Computed values

HSE gives FeNiGa6 (Pmn21) (remark: doubtful: it includes the strain energy of another functional's geometry) a ΔH_mix relative to NiGa3 (P42/mnm) and FeGa3 (P42/mnm) of -8.030 meV/atom.
HSE predicts that Fe3NiGa12 (Amm2, no. 38) (remark: doubtful: it includes the strain energy of another functional's geometry) has a ΔH_mix relative to NiGa3 (P42/mnm) and FeGa3 (P42/mnm) of -30.03 meV/atom.